iron silicide (FeSi) (space group Pm-3m, No. 221) by DFT (PBE) -> ρ 6.64 g/cm³, energy relative to competing phases 27 meV atom⁻¹, E_coh per atom 5.22 eV per atom, DOS at the Fermi level 0.18 per eV per atom; vs measured: FeSi (P213): density = 6.16 g/cm³ (X-ray)